## polar o-ZrO₂ co-doped on the cation sublattice with Ca (3.12%) and Ta (6.25%), fully relaxed, one Zr₂₉Ta₂CaO₆₄ SQS, uniform switching through the tetragonal P4_2/nmc structure
DFT-PBEsol results
remark: not checked against measurements
polarisation switching barrier: 40.8 meV per formula unit
energy of the polarization-reversed state with respect to the starting state, for a fixed dopant arrangement: -3.0 meV per formula unit
spontaneous polarization Ps (half the switched charge along c): 54.5 μC/cm2

## Ti replacing Ga, plus added H, near the interface of an amorphous HfO₂ layer on amorphous InGa₃Zn₂O₈, 3.0 Å from interface 1 on the amorphous InGa₃Zn₂O₈ side
DFT-HSE06 results
remark: one site in one model; includes a wider rearrangement of the stack; not checked against measurements
hydrogen binding energy with respect to interstitial H 4.9 Å into amorphous InGa₃Zn₂O₈ (positive = bound), Fermi level at the valence-band maximum of amorphous InGa₃Zn₂O₈: 0.01 eV
binding energy of H relative to interstitial H at 4.9 Å into the amorphous InGa₃Zn₂O₈, positive for bound, EF at the a-InGa₃Zn₂O₈ midgap: 0.01 eV
binding energy of H relative to interstitial H at 4.9 Å into the amorphous InGa₃Zn₂O₈, positive for bound, EF at the a-InGa₃Zn₂O₈ CBM: 0.01 eV

## Cl-transfer step from adsorbed MoCl₃ to the Mo(111) surface, MoCl₃* → MoCl₂* + Cl*
rev-vdW-DF2 results
remark: this method puts whole depositions too far uphill
reaction energy with each species adsorbed separately: -0.18 eV

## the gas-phase dissociative ionization e⁻ + BiBr → Bi + Br⁺ + 2 e⁻
ωB97M-V//ωB97X-D3(BJ) results
remark: not checked against measurements
thermochemical threshold Eth(0 K): 14.31 eV